First-principles data

In-Zn-O in the amorphous phase (In:Zn at. ratio 5:1), In atom (bonded to 5 O; 3.31 Å from the defect) at interstitial H (charge +1; as a hydroxyl; nearest metals In at 2.6 Å, In at 2.8 Å, In at 2.9 Å, In at 2.9 Å and In at 3.1 Å); r²SCAN (remark: such values missed their lab check, which had only other elements; a learned potential made the glass); ¹¹⁵In quadrupolar coupling constant C_Q: 100 MHz; ηQ: 0.47
Ga-Zn-O in the amorphous phase (Ga:Zn at. ratio 1:2), O atom (of a hydroxyl; neighbours Zn at 1.97 Å (which has 4 O), Zn at 2.01 Å (5 O), Zn at 2.05 Å (4 O); H at 0.980 Å; 0.98 Å from the defect) at interstitial H (charge +1; as a hydroxyl; nearest metals Zn at 2.3 Å, Zn at 2.4 Å, Ga at 2.5 Å, Zn at 2.5 Å and Zn at 2.6 Å), 1 eV broadening applied, energy calibrant: measured ZnO peak; r2SCAN with a full core hole (remark: such values missed their lab check; a learned potential made the glass); O K-edge absorption onset at a cross section of 0.25 Mb: 534.28 eV; absorption-weighted mean photon energy ⟨E⟩ at the O K edge from 528 to 548 eV: 539.53 eV; O K-edge XANES peak energy (peak 1 of 2): 536.8 eV; O K-edge NEXAFS peak energy (2nd peak out of 2): 543.9 eV
In-Ga-O in the amorphous phase (In:Ga at. ratio 2:1), O atom (bonded to 2 In and 1 Ga; 2.75 Å from the defect) at an O vacancy holding one H (charge +1; as H on metal; the missing O was bonded to 2 In and 1 Ga; nearest metals In at 1.9 Å, Ga at 2.0 Å, In at 2.5 Å, In at 3.4 Å and In at 3.4 Å); r²SCAN (remark: not checked against measurements; a learned potential made the glass; without the cell's charged background, about 0.2 eV higher per unit of positive charge; with the core hole its sign may differ); O 1s binding energy shift without final-state effects, relative to the O average in the defect-free film: -0.45 eV; initial-state chemical shift of the O 1s XPS binding energy from the same atom's defect-free value: 0.24 eV
amorphous In-Ga-Zn-O (In:Ga:Zn = 1:1:4), Ga atom (bonded to 4 O; 3.46 Å from the defect) at an O vacancy (charge +2; the missing O was bonded to 1 In and 3 Zn; nearest metals Zn at 1.8 Å, Zn at 2.0 Å, Zn at 2.2 Å, In at 2.4 Å and Ga at 3.5 Å); r²SCAN (remark: not checked against measurements; a learned potential made the glass; without the cell's charged background, about 0.2 eV higher per unit of positive charge; with the core hole its sign may differ); Ga 1s binding energy shift without final-state effects, relative to the Ga average in the defect-free film: -0.19 eV; initial-state chemical shift of the Ga 1s XPS binding energy from the same atom's defect-free value: -0.06 eV
sapphire (Al₂O₃), substitutional carbon impurity at the oxygen site (C_O), spin state with total moment 0 μB for defect charge +6 and 1 μB for defect charge +5, metastable form of the defect at charge +6; DD-r2SCAN (remark: it has rearranged away from the named sites; one charge is never the lowest (negative U); the same atoms are lower as another defect; an unsure charge correction; such values missed their lab check); emission linewidth at 0 K for electron capture by the +6 charge state: 0.86 eV
hydroxylated wurtzite ZnO(0001), with 5.6 bridging OH per nm², C atom (bonded to 3 H and C; C-C 1.50 Å) of intact adsorbed acetylacetone (enol), coverage 0.92 per nm²; HSE06 ΔSCF on r2SCAN+rVV10 geometries (remark: not checked against measurements; the slab has an unscreened polarization field; at best metastable, as a reacted form is lower; a bond of the surface opens); C 1s chemical shift ΔEb against C with 3 H and one C as neighbours (the heavy one at 1.50 Å) in acetylacetone vapour: -2.45 eV
clean (110) facet of rutile-structured SnO₂, reaction Sn* + 2 In(CH3)3(g) → [2 In in Sn's place, with 2 CH3 adsorbed]* + Sn(CH3)4(g) at a top Sn atom (originally bonded to 5 O), surface area of 1.29 nm² per cell; ωB97M-V//r2SCAN+rVV10 (remark: not checked against measurements; a state may be metastable; sensitive to the slab's thickness); ΔE_conv: -4.47 eV
solution-phase oxidation by HO₂⁻ of the Si–Ge linkage in Si(GeH₃)(OH)₂–GeH₃ (a cluster mimicking SiGe, with water as solvent), cluster-continuum, 1 added explicit waters, etchant at 1 M, stepwise oxidative path; r2SCAN-D4/SMD//B3LYP-D4 (remark: this method missed its lab check; the change with temperature is unreliable; with so few waters the barrier may be far off; ωB97M-V's barriers for Ge and SiGe are far above those from measured etch rates); log10 of the Eyring rate constant per bond (s⁻¹) at 80 °C and 1 M etchant: 8.2
wurtzite-phase Zn₀.₆₇Mg₀.₃₃O in which selenium occupies 4.17% of the anion positions, fully relaxed, single Zn₃₂Mg₁₆O₄₆Se₂ SQS; r²SCAN (remark: not checked against measurements); vL along c at constant D: 6.64 km/s
SiN:H (Si-rich, amorphous, H content 13 at.%, model Si₅₂N₅₆H₁₆), one HF molecule, guest in the most stable position of one cell, its centre 2.32 Å from the nearest atom of the empty glass, nearest guest–host pair H–N at 1.67 Å; r2SCAN+rVV10 (remark: not checked against measurements; the glass is a bond-switching model; for the intact gas, which may also react with the glass); ΔE_sol (free gas → dissolved state, negative if exothermic): -0.73 eV; ZPE correction to the solution energy: 0.06 eV
diamond cubic Si, substitutional antimony atom adjacent to a substitutional antimony atom (Sb_Si–Sb_Si), spin magnetic moments of 0 and 1 μB in charge states +2 and +1, respectively; HSE (remark: the pair isn't bound at some charges; depends on the cell's size); configuration-coordinate difference ΔQ between the q = +2 and q = +1 equilibrium geometries: 0.39 amu^½ Å; maximum atomic displacement between charge states +2 and +1: 0.02 Å
a-InGaZnO₄ (6.9 OH/nm²), C atom (in C8H18N2W; bonded to 3 H and C; one of 6 alike) of the adsorbed product of the step O-H* + O-W(NtBu)2(NMe2)* → (O)2W(NtBu)2* + HNMe2 (earlier: W(NtBu)2(NMe2)2 binds at O-H and loses NMe2 as HNMe2), adsorbed at an areal density of 0.86/nm²; PBEsol ΔSCF on r2SCAN+rVV10 geometries (remark: its lab check passed, but had no case like this; one small patch, and a learned potential made the glass; the surface is metastable, as it has a lower form; the product may have lower forms); C 1s core-level binding energy (CLBE, from the surface's pre-adsorption vacuum level, aligned to one measured peak): 289.61 eV
gas-phase dissociative ionization e⁻ + NbF4(NEtMe) → NbF4 + NEtMe⁺ (rearranged) + 2 e⁻; ωB97M-V//ωB97X-D3(BJ) (remark: not checked against measurements); thermochemical threshold Eth(0 K): 8.17 eV
first transition state in the aqueous cleavage of the Ge-Ge bond of Ge(OH)-Ge at a corner of a ten-atom cage cut from germanium and capped with H, as on a (111) face (a cluster model of germanium) by water, 3 further explicit waters, in pure water, associative path; at this point: Ge-O forms and 2 H transfers; ωB97M-V/SMD//B3LYP-D4; WBI(Ge–Ge_leaving): 0.77; IAO atomic charge at the Ge centre: 0.62 e; IAO atomic charge on the departing Ge atom: -0.03 e; Wiberg bond order of the Ge–O bond being formed: 0.33
isopropanol adsorbed on clean Ni(111), coverage 1.20 × 10¹⁴ cm⁻², molecular state; vdW-DF2 (remark: the same calculation in r2SCAN+rVV10 missed its lab check); binding energy to the surface (negative if bound): -0.55 eV
In-Zn-O in the amorphous phase (In:Zn at. ratio 1:5), O atom (bonded to 1 In and 3 Zn at 1.99 to 2.12 Å), pristine structure from quench run 6; LAK on r2SCAN geometries (remark: such values missed their lab check; a learned potential made the glass); oxygen-17 quadrupolar coupling C_Q: -2.95 MHz
Ru(acac)2(CO)2 adsorbed on Ru(0001) precovered with 5.0 CH3 per nm², 1.59 nm² cell, acac: acetylacetonate; r2SCAN+rVV10//rev-vdW-DF2 (remark: the same calculation in rev-vdW-DF2 missed its lab check on clean surfaces); ΔE_ads (negative for stable adsorption): -2.04 eV; ΔΔE_ads vs. clean surface (positive = weaker binding): 1.66 eV
gaseous NiMe2(tmeda), name: dimethyl(tetramethylethylenediamine)nickel; binary-encounter-Bethe (BEB) theory on Hartree-Fock orbitals with an ωB97M-V threshold (remark: not checked against measurements); electron-impact ionization rate constant (Maxwellian EEDF, Te = 2 eV): 1.4e-15 m³/s; electron-impact ionization rate constant (Maxwellian EEDF, Te = 3 eV): 7.5e-15 m³/s; electron-impact ionization rate constant (Maxwellian EEDF, Te = 5 eV): 3.9e-14 m³/s; electron-impact ionization rate constant (Maxwellian EEDF, Te = 10 eV): 1.9e-13 m³/s
AlGa₃P₄ [P-43m], interstitial tantalum atom (Taᵢ), chemically ordered alloy; HSE (remark: a lower state may be missing; this method missed its lab check); highest stable charge q: 2 e; q_min (lowest stable charge state): -1 e
amorphous In-Ga-Zn oxide (In:Ga:Zn = 5:1:3), O atom (bonded to 4 In; 3.38 Å from the defect) at an O vacancy (charge +2; the missing O was bonded to 2 In and 1 Ga; nearest metals In at 1.4 Å, In at 2.5 Å, Zn at 2.9 Å, Ga at 3.0 Å and Zn at 3.3 Å); r²SCAN (remark: not checked against measurements; a learned potential made the glass; includes a lasting rearrangement of the glass; without the cell's charged background, about 0.2 eV higher per unit of positive charge; with the core hole its sign may differ); O 1s binding energy shift without final-state effects, relative to the O average in the defect-free film: 0.52 eV; initial-state chemical shift of the O 1s XPS binding energy from the same atom's defect-free value: 0.22 eV
amorphous SiO₂ carrying 2.1 Me3SiO and 2.1 OH per square nanometre, one impact of a neutral 50 eV Ar atom, at normal incidence onto a 0 K slab, aimed 0.1 Å from the highest Si, flight line 1.55 Å from H (height 1.8 Å above the top) and 1.67 Å from H (height 1.9 Å above the top); r2SCAN+rVV10 on r2SCAN geometries (remark: not checked against measurements; a longer run might end differently; one trajectory, not a mean; a learned potential made the glass); energy of the relaxed post-impact slab and all outgoing species at rest, relative to the initial slab plus the isolated projectile: 3.86 eV
monolayer CuYP₂S₆ with a CuInP₂S₆-type structure, P↑, relaxed from a polar initial configuration; LDA (remark: not checked against measurements; another form is lower than the polar one); lattice constant a: 6.072 Å; thickness measured from the bottom atomic plane to the top atomic plane: 3.35 Å; 2D polarization Pz (+z upward, normal to the layers): 2.93 pC/m; electrostatic potential offset of the upper vacuum from the lower vacuum: 0.331 V
Zn₀.₆₇Mg₀.₃₃O with 16.7% cation-site Ca doping in the layered-hexagonal (h-BN-type) phase, layers held planar, fully relaxed, single Zn₂₄Mg₁₆Ca₈O₄₈ SQS; LDA (remark: the same calculation in HSE06 missed its lab check); theoretical Eg (counting any defect levels): 1.75 eV
adlayer of C₂H₅ on the Al-terminated (110) surface of D0₂₃-type ZrAl₃, in-plane cell area 1.47 nm²; rev-vdW-DF2 (remark: not checked against measurements); mean energy of formation per adsorbate from CH₄(g) and H₂(g) at 0.7 per nm²: 0.95 eV; mean energy of formation per adsorbate from CH₄(g) and H₂(g) at 2.0 per nm²: 0.92 eV; mean energy of formation per adsorbate from CH₄(g) and H₂(g) at 4.1 per nm²: 0.97 eV; mean energy of formation per adsorbate from CH₄(g) and H₂(g) at 4.8 per nm²: 0.99 eV; mean energy of formation per adsorbate from CH₄(g) and H₂(g) at 5.4 per nm²: 1.06 eV; mean energy of formation per adsorbate from CH₄(g) and H₂(g) at 6.1 per nm²: 1.14 eV